{"compound": "Ti3Ru3GeSi2", "space_group": "P-62m", "method": "DFT (PBEsol)", "atomic volume [A^3/atom]": 14.3}
{"compound": "Cu7Au2", "space_group": "P-31m", "method": "vdW-DF-cx", "remark": "doubtful: it includes the strain energy of another functional's geometry", "ΔH_f [eV per atom]": 0.04}
{"compound": "AuInO2", "space_group": "R-3m", "method": "r2SCAN meta-GGA", "remark": "without LO-TO splitting", "highest phonon wavenumber at q = 0 (without LO–TO splitting) [1/cm]": 644}
{"compound": "Nb2AlN", "space_group": "P63/mmc", "method": "DFT (PBEsol)", "atomic volume [A^3/atom]": 13.7}
{"compound": "P2TeO8", "space_group": "C2/m", "method": "revPBE0+SOC", "calculated electronic band gap [eV]": 4.12}
{"compound": "LaScPtPdZn4", "space_group": "Amm2", "method": "r²SCAN+rVV10", "density of states N(E) averaged over approximately E_F ± 0.2 eV [states/eV per atom]": 0.553}
{"compound": "K2RuF6", "space_group": "P-3m1", "method": "DFT (PBEsol)", "atomic volume [A^3/atom]": 14.7}
{"compound": "beta-O", "method": "RPA@r²SCAN", "remark": "doubtful: it includes the strain energy of another functional's geometry", "relative energy vs. the C2/m polymorph [meV atom⁻¹]": 2.45}
{"compound": "Ti3PbO", "space_group": "Pm-3m", "method": "TM", "magnetic moment [μB/atom]": 0.50}
{"compound": "CBr3F", "space_group": "Pnma", "method": "PBEsol0", "calculated electronic band gap [eV]": 5.40}
{"compound": "Fe5Ge2", "space_group": "Ibam", "method": "DFT (PBEsol)", "lattice parameter a [Å]": 5.662, "unit-cell edge length b [Å]": 11.14, "unit-cell parameter c [Å]": 5.266, "mass density [g/cm3]": 8.491, "average nearest-neighbour interatomic distance [Å]": 2.429, "shortest Fe–X distance (X in the first shell) [Å]": 2.423}
{"compound": "C7H6N2", "space_group": "P21", "system": "at 1 GPa", "method": "r²SCAN+D3(BJ)", "remark": "doubtful", "hole effective mass m_h* harmonically averaged over directions [m_0]": 5.451}